Simulation summary

## tetragonal ZnZrHfMg (1 1 0) surface [P4mm, tetragonal], 8.7 Å film
r2SCAN results
electronic density of states near the Fermi level (within about 0.2 eV): 0.825 states/eV per atom

## Ti3Rh4Au [R-3m]
PBEsol results
electronic density of states near the Fermi level (within about 0.2 eV): 0.741 states/eV per atom
stiffness matrix element C11: 311.0 GPa
stiffness matrix element C12: 194.8 GPa
stiffness matrix element C13: 157.1 GPa
stiffness matrix element C33: 308.1 GPa
stiffness matrix element C44: 26.00 GPa

## tetragonal PdPt₂Ti₂ [P4/mbm, tetragonal]
HSE06 results
electronic density of states near the Fermi level (within about 0.2 eV): 0.245 states/eV per atom

## tetragonal Zn₃NiZr₄ (1 1 0) surface [P4/mmm, tetragonal], 9.2 Å film
HISS results
electronic density of states near the Fermi level (within about 0.2 eV): 0.668 states/eV per atom